Computed values

Formula; Space group; Functional; Density of states within about 0.2 eV of the Fermi level [states/eV per atom]
TaNbN; P4/nmm; LAK; 0.508
Ge2SiC3; P3m1, No. 156; rev-vdW-DF2; 0.198